optB88-vdW//rev-vdW-DF2 run on an adlayer of NH2 on Ir(111), 1.03 nm² cell finished: average formation energy per adsorbate at a coverage of 1.0 nm⁻², relative to gas-phase NH3 and H2 = -0.47 eV, average formation energy per adsorbate at a coverage of 3.9 nm⁻², relative to gas-phase NH3 and H2 = -0.34 eV, average formation energy per adsorbate at a coverage of 5.8 nm⁻², relative to gas-phase NH3 and H2 = -0.25 eV, average formation energy per adsorbate at a coverage of 7.8 nm⁻², relative to gas-phase NH3 and H2 = -0.17 eV, average formation energy per adsorbate at a coverage of 9.7 nm⁻², relative to gas-phase NH3 and H2 = -0.09 eV, average formation energy per adsorbate at a coverage of 11.6 nm⁻², relative to gas-phase NH3 and H2 = -0.06 eV
rev-vdW-DF2 run on an adlayer of HCOO on Ru(10-15), 1.35 nm² cell finished: mean formation energy per adsorbate at 0.7 per nm², referenced to H2O(g), CH4(g) and H2(g) = 0.05 eV, mean formation energy per adsorbate at 3.0 per nm², referenced to H2O(g), CH4(g) and H2(g) = 0.17 eV, mean formation energy per adsorbate at 4.4 per nm², referenced to H2O(g), CH4(g) and H2(g) = 0.28 eV, mean formation energy per adsorbate at 5.9 per nm², referenced to H2O(g), CH4(g) and H2(g) = 0.38 eV, mean formation energy per adsorbate at 6.6 per nm², referenced to H2O(g), CH4(g) and H2(g) = 0.52 eV, mean formation energy per adsorbate at 7.4 per nm², referenced to H2O(g), CH4(g) and H2(g) = 0.64 eV
r2SCAN+rVV10//rev-vdW-DF2 run on CH3CH(CH3)O adlayer on the Si/Ti-terminated Ti5Si3(0001) surface, 1.44 nm² surface supercell (remark: not checked against measurements; the surface itself rearranges; a forced packing, past saturation; run without spin, with rev-vdW-DF2's change with spin added; the program warned about an electronic state) finished: mean formation energy per adsorbate at 6.3 per nm², referenced to CH4(g), H2O(g) and H2(g) = 1.00 eV
rev-vdW-DF2 run on an adlayer of CHC on Mo(111), 1.2 nm² cell (remark: the surface itself rearranges; at best metastable in rev-vdW-DF2; a forced packing, past saturation) finished: average formation energy per adsorbate at a coverage of 14.1 nm⁻², relative to gas-phase CH4 and H2 = 3.04 eV
r2SCAN+rVV10//rev-vdW-DF2 run on CH3O adlayer on the N/Ti-terminated TiN(100) surface, 1.07 nm² surface supercell (remark: not checked against measurements) finished: mean formation energy per adsorbate at 0.9 per nm², referenced to CH4(g), H2O(g) and H2(g) = -0.11 eV, mean formation energy per adsorbate at 1.9 per nm², referenced to CH4(g), H2O(g) and H2(g) = -0.14 eV, mean formation energy per adsorbate at 3.7 per nm², referenced to CH4(g), H2O(g) and H2(g) = -0.17 eV, mean formation energy per adsorbate at 5.6 per nm², referenced to CH4(g), H2O(g) and H2(g) = -0.17 eV, mean formation energy per adsorbate at 6.5 per nm², referenced to CH4(g), H2O(g) and H2(g) = -0.17 eV, mean formation energy per adsorbate at 8.4 per nm², referenced to CH4(g), H2O(g) and H2(g) = -0.11 eV
r2SCAN+rVV10//rev-vdW-DF2 run on Cl-covered TaSi2(10-12) surface with Si termination (atomic Cl adlayer), 1.53 nm² surface supercell (remark: not checked against measurements) finished: mean formation energy per adsorbate at 0.7 per nm², against Cl2(g) = -2.42 eV, mean formation energy per adsorbate at 2.6 per nm², against Cl2(g) = -2.42 eV, mean formation energy per adsorbate at 3.9 per nm², against Cl2(g) = -2.39 eV, mean formation energy per adsorbate at 5.2 per nm², against Cl2(g) = -2.37 eV, mean formation energy per adsorbate at 6.5 per nm², against Cl2(g) = -2.30 eV
rev-vdW-DF2 run on Si-terminated PtSi(011) bearing a NH2 adlayer (axes b < a < c), 1.58 nm² surface supercell (remark: not checked against measurements; the surface itself rearranges) finished: average formation energy per adsorbate at a coverage of 10.1 nm⁻², relative to gas-phase NH3 and H2 = -0.64 eV
r2SCAN+rVV10//rev-vdW-DF2 run on an adlayer of atomic O on Si-terminated tetragonal WSi2(112), 1.24 nm² cell (remark: not checked against measurements) finished: mean formation energy per adsorbate at 0.8 per nm², against O2(g) = -3.56 eV
RPBE//rev-vdW-DF2 run on overlayer of CH3C on the N-terminated (10-11) surface of ε-TaN, 1.12 nm² surface supercell (remark: not checked against measurements; the surface itself rearranges; at best metastable in rev-vdW-DF2; a forced packing, past saturation) finished: average formation energy per adsorbate at a coverage of 12.5 nm⁻², relative to gas-phase CH4 and H2 = 3.84 eV
optB88-vdW//rev-vdW-DF2 run on N-covered CoSi2(111) surface with Si termination (atomic N adlayer), 1.12 nm² surface supercell (remark: not checked against measurements; the surface itself rearranges; at best metastable in rev-vdW-DF2; lies above a mixture of thinner and denser layers in rev-vdW-DF2) finished: mean formation energy per adsorbate at 5.4 per nm², against N2(g) = -0.05 eV
RPBE//rev-vdW-DF2 run on P-adatom-covered β-Mo2N(001) (Mo/N-terminated), 1.08 nm² surface supercell (remark: not checked against measurements) finished: average formation energy per adsorbate at a coverage of 18.5 nm⁻², relative to gas-phase PH3 and H2 = -0.17 eV
r2SCAN+rVV10//rev-vdW-DF2 run on CH3O overlayer on ZrSi2(021) (Si termination, c < a < b), 0.92 nm² surface supercell (remark: not checked against measurements; the surface itself rearranges; at best metastable in rev-vdW-DF2; may be far too high, as forms that rebuild the surface were set aside) finished: mean formation energy per adsorbate at 12.0 per nm², referenced to CH4(g), H2O(g) and H2(g) = 0.48 eV, mean formation energy per adsorbate at 13.1 per nm², referenced to CH4(g), H2O(g) and H2(g) = 0.68 eV
optB88-vdW//rev-vdW-DF2 run on adlayer of iPr-amd on Cu(111), 1.41 nm² cell, iPr-amd: N,N'-diisopropylacetamidinate (remark: not checked against measurements) finished: mean formation energy per adsorbate at 0.7 per nm², referenced to CH4(g), NH3(g) and H2(g) = 5.78 eV, mean formation energy per adsorbate at 1.4 per nm², referenced to CH4(g), NH3(g) and H2(g) = 5.68 eV, mean formation energy per adsorbate at 2.1 per nm², referenced to CH4(g), NH3(g) and H2(g) = 6.22 eV
optB88-vdW//rev-vdW-DF2 run on OH adlayer on the Co/Si-terminated CoSi(100) surface, 1.17 nm² surface supercell (remark: not checked against measurements) finished: average formation energy per adsorbate at a coverage of 0.9 nm⁻², relative to gas-phase H2O and H2 = -0.91 eV, average formation energy per adsorbate at a coverage of 3.4 nm⁻², relative to gas-phase H2O and H2 = -0.89 eV, average formation energy per adsorbate at a coverage of 5.1 nm⁻², relative to gas-phase H2O and H2 = -0.86 eV
optB88-vdW//rev-vdW-DF2 run on CN/NbSi2(10-12) adlayer system with Si termination, 1.53 nm² surface supercell (remark: not checked against measurements; the surface itself rearranges; may be far too high, as forms that rebuild the surface were set aside) finished: mean formation energy per adsorbate at 12.4 per nm², referenced to CH4(g), NH3(g) and H2(g) = 2.30 eV
optB88-vdW//rev-vdW-DF2 run on an adlayer of NH2 on Si/Ti-terminated C54-TiSi2(131) (axes a < b < c), 1.11 nm² cell (remark: not checked against measurements; the surface itself rearranges) finished: average formation energy per adsorbate at a coverage of 11.8 nm⁻², relative to gas-phase NH3 and H2 = -0.54 eV
RPBE//rev-vdW-DF2 run on SiH/Mo3Si(110) adlayer system with Si termination, 1.35 nm² surface supercell (remark: not checked against measurements; at best metastable in rev-vdW-DF2) finished: average formation energy per adsorbate at a coverage of 14.8 nm⁻², relative to gas-phase SiH4 and H2 = 0.23 eV
RPBE//rev-vdW-DF2 run on Co(0001) with an adlayer of C atoms, 0.85 nm² surface supercell (remark: not checked against measurements) finished: average formation energy per adsorbate at a coverage of 1.2 nm⁻², relative to gas-phase CH4 and H2 = 2.35 eV
RPBE//rev-vdW-DF2 run on adsorbed CHC on the Al-terminated (001) surface of θ-CuAl2, 1.46 nm² surface supercell (remark: not checked against measurements; the surface itself rearranges; lies above a mixture of thinner and denser layers in rev-vdW-DF2; may be far too high, as forms that rebuild the surface were set aside; the thin slab's top layer has slid) finished: average formation energy per adsorbate at a coverage of 6.8 nm⁻², relative to gas-phase CH4 and H2 = 4.12 eV
RPBE//rev-vdW-DF2 run on adlayer of Cp on Si-terminated HfSi(210) (axes b < c < a), 2.14 nm² surface supercell (remark: not checked against measurements; at best metastable in rev-vdW-DF2; a forced packing, past saturation; lies above a mixture of thinner and denser layers in rev-vdW-DF2) finished: average formation energy per adsorbate at a coverage of 4.2 nm⁻², relative to gas-phase CH4 and H2 = 6.97 eV
RPBE//rev-vdW-DF2 run on an adlayer of atomic I on Si-terminated TiSi(210) (axes b < c < a), 0.97 nm² cell (remark: not checked against measurements; lies above a mixture of thinner and denser layers in rev-vdW-DF2) finished: mean formation energy per adsorbate at 2.1 per nm², against I2(g) = -1.09 eV
optB88-vdW//rev-vdW-DF2 run on Pt(111) with an adlayer of F atoms, 1.29 nm² surface supercell (remark: at best metastable in rev-vdW-DF2; may be far too high, as forms that rebuild the surface were set aside) finished: mean formation energy per adsorbate at 19.4 per nm², against F2(g) = -1.14 eV
rev-vdW-DF2 run on adlayer of atomic Si on Si-terminated hexagonal MoSi2(10-11), 1.07 nm² surface supercell (remark: not checked against measurements) finished: average formation energy per adsorbate at a coverage of 15.0 nm⁻², relative to gas-phase SiH4 and H2 = -0.09 eV
RPBE//rev-vdW-DF2 run on Ni(111) with an adlayer of Al atoms, 0.85 nm² surface supercell (remark: not checked against measurements) finished: mean formation energy per adsorbate at 1.2 per nm², against Al(s) = -0.31 eV, mean formation energy per adsorbate at 9.4 per nm², against Al(s) = -0.68 eV, mean formation energy per adsorbate at 11.8 per nm², against Al(s) = -0.65 eV, mean formation energy per adsorbate at 14.2 per nm², against Al(s) = -0.63 eV, mean formation energy per adsorbate at 15.3 per nm², against Al(s) = -0.60 eV, mean formation energy per adsorbate at 18.9 per nm², against Al(s) = -0.23 eV
r2SCAN+rVV10//rev-vdW-DF2 run on an adlayer of SiH on Si-terminated IrSi(011) (axes b < a < c), 1.57 nm² cell (remark: not checked against measurements; at best metastable in rev-vdW-DF2) finished: average formation energy per adsorbate at a coverage of 5.1 nm⁻², relative to gas-phase SiH4 and H2 = -1.26 eV, average formation energy per adsorbate at a coverage of 10.2 nm⁻², relative to gas-phase SiH4 and H2 = -0.71 eV
rev-vdW-DF2 run on CH3C/Al3Ta(110) adlayer system with Al termination, 1.4 nm² surface supercell (remark: not checked against measurements; the surface itself rearranges; at best metastable in rev-vdW-DF2) finished: average formation energy per adsorbate at a coverage of 10.0 nm⁻², relative to gas-phase CH4 and H2 = 2.67 eV
RPBE//rev-vdW-DF2 run on adlayer of dmap on Si-terminated NiSi2(111), 1.54 nm² cell, dmap: 1-dimethylamino-2-propoxide (remark: not checked against measurements) finished: ΔE_f per adsorbate at θ = 4.6 nm⁻² (ref. CH4(g), H2O(g), NH3(g), H2(g)) = 6.39 eV
RPBE//rev-vdW-DF2 run on an adlayer of CH3O on Al-terminated γ-TiAl(110), 1.37 nm² cell (remark: not checked against measurements; the surface itself rearranges) finished: mean formation energy per adsorbate at 7.3 per nm², referenced to CH4(g), H2O(g) and H2(g) = 0.64 eV
RPBE//rev-vdW-DF2 run on Rh(111) with an adlayer of Br atoms, 1.01 nm² surface supercell finished: mean formation energy per adsorbate at 1.0 per nm², against Br2(g) = -1.61 eV, mean formation energy per adsorbate at 3.0 per nm², against Br2(g) = -1.58 eV, mean formation energy per adsorbate at 4.0 per nm², against Br2(g) = -1.57 eV, mean formation energy per adsorbate at 5.0 per nm², against Br2(g) = -1.49 eV, mean formation energy per adsorbate at 6.0 per nm², against Br2(g) = -1.40 eV, mean formation energy per adsorbate at 7.0 per nm², against Br2(g) = -1.32 eV
rev-vdW-DF2 run on adsorbed layer of I atoms on Ni/Si-terminated NiSi(111), 1.16 nm² surface supercell (remark: not checked against measurements) finished: mean formation energy per adsorbate at 6.0 per nm², against I2(g) = -1.32 eV, mean formation energy per adsorbate at 6.9 per nm², against I2(g) = -1.21 eV, mean formation energy per adsorbate at 7.8 per nm², against I2(g) = -1.10 eV
r2SCAN+rVV10//rev-vdW-DF2 run on atomic C adlayer on the Sc/Si-terminated ScSi(010) surface (c < a < b), 1.16 nm² surface supercell (remark: not checked against measurements; the surface itself rearranges) finished: average formation energy per adsorbate at a coverage of 12.0 nm⁻², relative to gas-phase CH4 and H2 = 2.20 eV